First-principles data

r2SCAN+U+rVV10 predicts that Lu2Cu2O5 (space group Pna21) has a largest local moment of 0.67 μB, a net magnetization of 0.00 T and an E(lowest non-FM order) − E(FM) of -1 meV per magnetic atom.
r2SCAN+U predicts that VMoO2 (space group Pc) has a largest local moment of 2.03 μB, a net magnetization of 0.00 T and an E(lowest non-FM order) − E(FM) of -341 meV per magnetic atom.
r²SCAN predicts that Ni3Pt7B (space group Cmcm) has a largest local moment of 1.06 μB, a net magnetization of 0.34 T, an absolute spin polarisation at the Fermi level of 39 % and an E(lowest non-FM order) − E(FM) of 7 meV per magnetic atom.
HSE predicts that Al4Cr10O21 (space group R3) (remark: the magnetic order is undecided) has a largest local moment of 2.41 μB, a net magnetization of 0.00 T and an E(lowest non-FM order) − E(FM) of -58 meV per magnetic atom.
r²SCAN gives Sr8NiFe6RhO24 (space group Pm-3m) a largest local moment of 3.09 μB, a net magnetization of 0.66 T, an absolute spin polarisation at the Fermi level of 39 % and an E(lowest non-FM order) − E(FM) of 18.8 meV per magnetic atom.
r2SCAN+rVV10 predicts that Ba(O2)2 (space group R-3m) has a largest local moment of 0.35 μB, a net magnetization of 0.33 T, an absolute spin polarisation at the Fermi level of 100 % and an E(lowest non-FM order) − E(FM) of 5.9 meV per magnetic atom.
r²SCAN gives Cr6C5 (space group C2/m) a largest local moment of 1.52 μB, a net magnetization of 0.00 T, an absolute spin polarisation at the Fermi level of 0.00 % and an E(lowest non-FM order) − E(FM) of -44 meV per magnetic atom.
r²SCAN predicts that PdRuF6 (space group R-3) (remark: the magnetic order is undecided) has a largest local moment of 1.34 μB and a net magnetization of 0.00 T.
r2SCAN+U gives CuTi11O24 (space group C222) (remark: the magnetic order is undecided) a largest local moment of 0.51 μB, a net magnetization of 0.03 T and an E(lowest non-FM order) − E(FM) of 0.0 meV per magnetic atom.
r2SCAN+rVV10 gives Bi14GeTcAs8S12 (space group P3m1) a largest local moment of 1.92 μB, a net magnetization of 0.00 T and an E(lowest non-FM order) − E(FM) of -10 meV per magnetic atom.
r2SCAN+U gives GaCrO3 (space group C2/c) a largest local moment of 2.44 μB, a net magnetization of 0.00 T and an E(lowest non-FM order) − E(FM) of -6 meV per magnetic atom.
r²SCAN gives CoNi7Pt13Cu4Au3 (space group P4mm) (remark: the magnetic order is undecided) a largest local moment of 2.25 μB, a net magnetization of 0.39 T, an absolute spin polarisation at the Fermi level of 54 % and an E(lowest non-FM order) − E(FM) of 0.0 meV per magnetic atom.
r²SCAN gives MgV10Cu7 (space group Amm2) a largest local moment of 0.46 μB, a net magnetization of 0.00 T and an absolute spin polarisation at the Fermi level of 1 %.
r2SCAN+rVV10 predicts that NbTeSe (space group P-3m1) (remark: the magnetic order is undecided) has a largest local moment of 0.54 μB, a net magnetization of 0.14 T, an absolute spin polarisation at the Fermi level of 59 % and an E(lowest non-FM order) − E(FM) of 0.0 meV per magnetic atom.
r²SCAN predicts that YCu6O8Cl (space group Fm-3m) has a largest local moment of 0.53 μB, a net magnetization of 0.12 T, an absolute spin polarisation at the Fermi level of 97 % and an E(lowest non-FM order) − E(FM) of -6 meV per magnetic atom.
r2SCAN+rVV10 predicts that Mg2CoN2 (space group Cmme) has a largest local moment of 2.02 μB, a net magnetization of 0.00 T and an E(lowest non-FM order) − E(FM) of -109 meV per magnetic atom.